[PBEsol ΔSCF on r2SCAN+rVV10 geometries] clean monoclinic HfO2(001) surface, F atom (bonded to 2 Hf of the surface; F-surface Hf 2.06 to 2.16 Å) of reacted ClF3 (split into ClF (on O) and 2 × F (on Hf)), adsorbate coverage of 0.95 per nm² (remark: its lab check passed, but had no case like this; the surface is metastable, as it has a lower form; other products may be lower): core-level F 1s binding energy (from the vacuum level of the adsorbate-free surface, calibrated to one measured line) = 690.45 eV
[r2SCAN+rVV10] (101) surface of α-cristobalite SiO2 with 4.9 Q³ silanols/nm², band of the Hf-Cl stretch of Cl bonded to Hf (one mode per cell) at the reacting site after the step B-O-H* + HfCl4 → B-O-HfCl3* + HCl (earlier: BCl3 binds at O-H and loses Cl as HCl, then H2O replaces the grafted group's Cl with OH, releasing HCl (twice)), A_cell = 1.6 nm² (remark: the product may have lower forms): mean length of the stretching bonds = 2.402 Å, Cartesian force constant between the bond's two atoms (along the bond) = 9.7 eV/Å²